Ca4Bi2AsPO12 (space group No. 8) was studied in DFT (r2SCAN), where its G_H equals 32.94 GPa, its E_VRH equals 85.72 GPa, its enthalpy of mixing ΔH_mix from the Cmc21 end members Ca2BiAsO6 and Ca2BiPO6 equals 1.100 meV/atom, its isotropic Poisson ratio (VRH) equals 0.301, its longitudinal sound velocity v_l (polycrystalline) equals 4.800 km/s and its v_t (polycrystal) equals 2.561 km/s.
A neutral S vacancy defect (site 4 of 6) in Sn2S3Te (space group No. 156) (supercell size: 48 atoms) was studied in vdW-DF2, where its density of states N(E) averaged over approximately E_F ± 0.4 eV equals 0.257 states/eV per atom.
the Ta3In(110) surface (space group No. 123) (4.8 Å slab) was studied in hybrid DFT (HSE06), where its work function Φ equals 4.84 eV.
A neutral Fe vacancy defect in Ba3LaFe2O9 (space group No. 164) (supercell size: 30 atoms) was studied in DFT (r2SCAN), where its average nearest-neighbor outward relaxation at the defect site equals 0.213 Å and its maximum change in position of a host atom equals 0.286 Å.
Within HSEsol, the (110) surface of Zr4WZn3 (space group P4/mmm) (7.1 Å film) (remark: doubtful: it includes the strain energy of another functional's geometry) is found to have a surface energy γ of 2.11 J/m^2.
IrRh3 (space group No. 221) was studied in mBEEF, where its density of states N(E) averaged over approximately E_F ± 0.2 eV equals 1.184 states/eV per atom and its mean Fermi speed equals 5.271 10⁵ m/s.
Mn4Co8ZnIn3 (space group No. 221) was studied in DFT (LDA), where its v_t (polycrystal) equals 2.870 km/s and its Θ_D (elastic) equals 420.2 K.
the WMo8(101) surface (space group No. 139) (8.9 Å slab) was studied in DFT (r2SCAN), where its density of states N(E) averaged over approximately E_F ± 0.2 eV equals 0.818 states/eV per atom.
Within LAK, TaPd3 (space group No. 194) is found to have a computed electronic band gap of 0.00 eV.
Within MGGAC, the CsGaBiH(11-20) surface (space group No. 156) (6.8 Å slab) is found to have an ionisation energy of 3.97 eV.
SrPtZn (space group No. 62) was studied in DFT (r2SCAN), where its ΔE_f equals -0.77 eV/atom.
Within EAM (force field), PtNi2Cu5 (space group No. 139) (remark: without LO-TO splitting) is found to have a maximum zone-center phonon frequency (no LO-TO splitting) of 293 cm-1.
Cl substituting for Se (site 2 of 7) in Hf4Se7Te (space group P3m1) (4.76% Cl) was studied in rev-vdW-DF2, where its density of states N(E) averaged over approximately E_F ± 0.4 eV equals 0.220 states/eV per atom.
Within HSE03, the L12 FePd3(311) surface (4.6 Å slab) (remark: doubtful: the cells may be in different spin or electronic states, so their differences needn't come from the stated change) is found to have a density of states N(E) averaged over approximately E_F ± 0.2 eV of 0.302 states/eV per atom, a spin polarisation near the Fermi level of -23.17 % and a largest local spin magnetic moment μ_spin of 3.837 μB.
the HfCo4As2(100) surface (space group No. 136) (7.0 Å slab) was studied in HISS, where its net spin moment equals 1.09 Bohr magnetons per atom.
Se on the As site in CaMn2As2 (space group No. 164) (on 1 of 12 sublattice sites) was studied in DFT (r2SCAN), where its lattice parameter along the a axis equals 4.222 Å, its lattice parameter c equals 6.959 Å, its mean dopant–neighbour distance over the 4 closest atoms equals 2.629 Å and its relative change in mean atomic volume equals -0.238 %.